## reaction Ti(CH3NCH2)* → Ti* + CH3NCH2* on Si-terminated C49-TiSi2(021) (axes a < c < b)
r²SCAN+rVV10//rev-vdW-DF2 results
remark: this method puts whole depositions too far uphill
reaction energy relative to isolated adsorbed species, without coadsorbate interactions: 0.37 eV

## H-covered 4H-SiC(0001) with bilayer steps, apart from the reacting sites, reaction CH3* + H* → CH4(g) (recombinative desorption) at two neighbouring atoms of a step's edge (C-CH3 and C-H), 2.62 nm² surface cell
r²SCAN+rVV10 results
remark: the saddle covers only part of the step
TS distance between the C and H atoms that become bonded: 1.41 angstrom
d(C–C) at the TS (bond cleaved): 4.07 angstrom
transition-state interatomic distance of the C–H bond broken in the reaction: 1.32 angstrom
lower limit of the transition-state imaginary frequency: 1527 cm⁻¹

## the gas-phase dissociative ionization e⁻ + NbO → Nb + O⁺ + 2 e⁻
B2GP-PLYP-D3(BJ)//ωB97X-D3(BJ) results
remark: not checked against measurements
0 K thermochemical threshold energy: 21.45 eV

## HF-induced Si–N bond scission at the Si(OH)2-NH unit of the silicon nitride model ring Si(OH)2NH(SiH2NH) in water, 3 extra explicit H2O, [etchant] = 1 M, associative alternative to the lowest pathway found
ωB97M-V/SMD//B3LYP-D4 results
remark: this method missed its lab check; ωB97M-V's Si-N barriers are far below those from measured etch rates
Gibbs free energy of activation ΔG‡ at 25 °C for the greatest climb from the reactants or any previously reached minimum: 25.6 kJ mol⁻¹

## single-layer MoS2 on top of polar single-layer α-In2Se3, √7×√7 on 2×2 cells, rotated by 19°, the polar layer strained to fit, the polar layer's dipole towards MoS2, which lies on its fourfold side
rev-vdW-DF2 results
remark: not checked against measurements
CBO (MoS2 CBM minus polar-layer CBM): 0.382 eV
EC of MoS2 relative to E_vac on the polar-layer side of the stack: -5.459 eV

## amorphous InGaZnO_x (In/Ga/Zn molar ratio 4/2/3), O atom (bonded to 3 In; 2.73 Å from the defect) at interstitial H (charge -1; as H on metal; nearest metals In at 1.9 Å, In at 2.1 Å, In at 3.0 Å, Zn at 3.3 Å and Ga at 3.6 Å)
r2SCAN meta-GGA results
remark: not checked against measurements; a learned potential made the glass; usually not the lowest form at this charge; without the cell's charged background, about 0.2 eV higher per unit of positive charge; with the core hole its sign may differ
ΔEB(O 1s, initial state) with respect to the pristine-film O average: -0.25 eV
initial-state chemical shift of the O 1s XPS binding energy from the same atom's defect-free value: 0.00 eV

## Ir_3 cluster on W(110) with a 1/2 ML (2×1) O overlayer in threefold hollows, lowest-energy configuration found, surface reaction allowed
r²SCAN+rVV10 results
remark: this method missed its lab check; may include a change of the surface itself; it reacts with the surface, and a lower structure may well be missing
island binding energy per atom with respect to well-separated adatoms (> 0 if bound): 0.67 eV
ΔE per atom relative to bulk metal: 0.70 eV
per-atom atomisation energy of the adsorbed cluster into gas-phase atoms, leaving the clean slab: 6.88 eV

## Zn + Cs system (two neutral atoms in free space), energies in the center-of-mass system, collision at zero impact parameter, lowest state found
scalar-relativistic LDA results
remark: not checked against measurements
internuclear separation at closest approach for E = 1 eV: 2.579 angstrom
internuclear separation at closest approach for E = 3 eV: 2.162 angstrom
internuclear separation at closest approach for E = 10 eV: 1.760 angstrom
internuclear separation at closest approach for E = 30 eV: 1.441 angstrom
internuclear separation at closest approach for E = 100 eV: 1.129 angstrom
internuclear separation at closest approach for E = 300 eV: 0.887 angstrom

## hydrogenated amorphous silicon carbon nitride (SiCN:H) with 21 at.% H (model composition Si46N32C26H28), one Ne atom, bottleneck in one cell, ring of 6 Si + 3 C + 3 N, center 0.69 Å from the closest atom of the pristine glass, closest contact d(Ne–H) = 2.15 Å
r²SCAN+rVV10 results
remark: not checked against measurements; the glass is a bond-switching model; bonds of the glass change; counted from a lower form of the glass
percolation barrier for diffusion through the glass, measured from the deepest site: 1.87 eV

## amorphous Ga-Zn-O with Ga:Zn = 1:1, Zn atom (bonded to 4 O; 3.96 Å from the defect) at an O vacancy holding one H (charge +1; as H on metal; the missing O was bonded to 1 Ga and 3 Zn; nearest metals Zn at 1.7 Å, Zn at 1.8 Å, Zn at 2.6 Å, Ga at 3.2 Å and Ga at 3.2 Å)
HSE06 on r²SCAN geometries results
remark: such values missed their lab check; a learned potential made the glass; includes a lasting rearrangement of the glass
⁶⁷Zn quadrupolar coupling constant C_Q: 18.2 MHz

## rutile (titania), copper replacing titanium (CuTi), charge -1, spin 1, about D2h symmetry, nucleus: Ti with 6 O at 1.92 to 2.00 Å, 3.54 Å from the atom with the most spin, mean of 4 alike
HSE06 hybrid DFT results
remark: hardly checked against measurements for such a metal
A_iso(⁴⁷Ti): -0.30 MHz
dipolar hyperfine constant T for ⁴⁷Ti (A∥ = a_iso + 2T): -0.24 MHz

## amorphous InGaZnO_x (In/Ga/Zn molar ratio 1/3/2), Ga atom (neighbours O at 1.82, 1.84 and 1.89 Å; nearest metal Ga at 2.88 Å; 1.65 Å from the defect) with the most spin in its sphere at an O vacancy (charge +1; the missing O was bonded to 1 In and 3 Ga; nearest metals Ga at 1.6 Å, Ga at 1.8 Å, Ga at 2.3 Å, In at 2.4 Å and Ga at 3.2 Å)
HSE06 on r²SCAN geometries results
remark: a learned potential made the glass; this form is never the stable one in HSE06
spin-up minus spin-down s-electron count in the atomic PAW sphere: 0.037 electrons
p-projected spin density integrated over the atomic PAW sphere: 0.067 electrons
d-orbital spin population in the atom's PAW sphere: 0.021 electrons

## missing Si atom close to the Si4O5N2/Si(001) heterointerface, site coordinated to 4 Si in the Si layer, 5.0 Å from interface 2, Fermi level at the top of the Si valence band, with respect to elemental Si
r2SCAN meta-GGA results
remark: one site in one model; not checked against measurements
E^f (q = +2): 3.25 eV
E^f (q = +1): 2.97 eV

## gas-phase reaction GaH2(SH) → GaH + H2S
ωB97M(2)//PBE0-D3(BJ) results
remark: not checked against measurements
molar enthalpy of reaction, Δ_rH_m, at 298 K: 158.8 kJ mol⁻¹

## interstitially incorporated O2 molecule in amorphous InGaZnO4 prepared by melt quenching at 3 K/ps, void-adjacent site whose q = 0 configuration is triplet O2 with neither O metal-bound
HSE06 hybrid DFT results
remark: a learned potential made the glass; not checked against measurements, and a related check on crystals missed; one site in one model; includes a lasting rearrangement of the glass
E_CBM - E(0/2−): 0.26 eV
E_CBM - E(0/−): 0.38 eV
E_CBM - E(−/2−): 0.13 eV

## 5-layer stack of MoS2 in AbA BcB AbA BcB CaC stacking, site letters run upward through the stack, cations lowercase and anions uppercase
r²SCAN+rVV10 results
remark: not checked against measurements
E_CBM(K) − E_vac (top side): -4.499 eV
CBM weight on layer 1 from the bottom: 0.00 %
CBM weight on layer 2 from the bottom: 0.00 %
CBM weight on layer 3 from the bottom: 100 %
CBM weight on layer 4 from the bottom: 0.00 %
CBM weight on layer 5 from the bottom: 0.00 %

## vacancy-compensated antipolar Pbca-ZrO2 (6.25 cation% Gd, 6.25 cation% Sc, 3.12% of O sites vacant), stress-free, Zr28Gd2Sc2O62 SQS supercell, one configuration
HSE06 on r²SCAN+rVV10 geometries results
remark: not checked against measurements; 4f levels left out
computed electronic band gap (counting any defect levels): 5.14 eV

## CO2/a-SiO2 (dried surface, strained exposed Si, 1.4 free OH nm⁻²), molecular adsorption, coverage 0.69 nm⁻²
r²SCAN+rVV10 results
remark: one small patch, and a learned potential made the glass; the surface is metastable, as it has a lower form; at best metastable, as a reacted form is lower in r2SCAN+rVV10
E_def,surf: 0.02 eV
E_def(adsorbate): 0.00 eV
interaction energy between the distorted adsorbate and distorted surface: -0.40 eV
nonlocal dispersion contribution to the adsorption energy: -0.22 eV
zero-point vibrational energy difference upon adsorption: 0.02 eV
maximum harmonic frequency of the adsorbate: 2413 cm⁻¹

## antipolar orthorhombic Pbca Hf0.5Zr0.5O2 with cation fractions of 12.5% gadolinium and 12.5% tantalum, stress-free, Hf12Zr12Gd4Ta4O64 SQS supercell, one configuration
HSE06 on r²SCAN+rVV10 geometries results
remark: not checked against measurements
energy relative to the polar orthorhombic Pca2_1 phase: -5.9 meV per formula unit

## amorphous Hf2Si2O5N2 network, reaction Si-O + HF → Si-F + H-O of one molecule with one Si-O bond, at one 1.59 Å bond picked as typical, with the attacked Si bonded to 2 O and 2 N, and the leaving O to 1 Si and 1 Hf at an angle of 171° to the bond
transition-state theory on r²SCAN+rVV10 results
remark: not checked against measurements; a learned potential made the glass; other bonds change too; may be several orders of magnitude too high; the search is unsure in glasses with a metal; rough, as the saddle's unstable mode wasn't resolved; the attacked bond doesn't fully break; no tunnelling or back reaction
common logarithm of the rate per bond in s⁻¹ at sorption equilibrium with 1 bar of gas at 25 °C: -11.8

## the reaction Al(N(CH3)2)(MeCp)* → Al(N(CH3)2)* + (MeCp)* on Al/Sc-terminated Al3Sc(111)
RPBE//rev-vdW-DF2 results
remark: this method puts whole depositions too far uphill
reaction energy relative to isolated adsorbed species, without coadsorbate interactions: -0.54 eV

## dissociation of adsorbed CH3C(CH3)O into adsorbed CH3C(CH2)O and H on Cu(111)
rev-vdW-DF2 results
C-H bond length in the transition state (breaking bond): 1.75 angstrom
magnitude of the TS imaginary frequency with the slab atoms held fixed: 863 cm⁻¹
net Bader charge of the adsorbate at the transition state: -0.50 e
ZPE correction to Ea,fwd: -0.20 eV

## wurtzite AlN with substitutional Zn (8.33% of cations) and substitutional O (8.33% of anions), stress-free, Al44Zn4N44O4 SQS supercell, one configuration
r²SCAN+rVV10 results
volume per cation: 20.94 Å3
axial ratio c/a: 1.604
mean internal coordinate u: 0.3808

## hydroxylated (-111) surface of monoclinic ZrO2 with 4.5 bridging OH groups per nm², C atom (in C3H5O2; bonded to 2 O and C) of reacted EtCOOH (split into C3H5O2 (on Zr) and H (on O)), coverage = 0.75/nm2
r²SCAN+rVV10 results
remark: other products may be lower
C-O bond length (min): 1.25 angstrom
longest C-O bond distance: 1.29 angstrom
internuclear distance of the carbon-carbon bond: 1.51 angstrom
height h above the top non-H atom of the adsorbate-free slab: 1.4 angstrom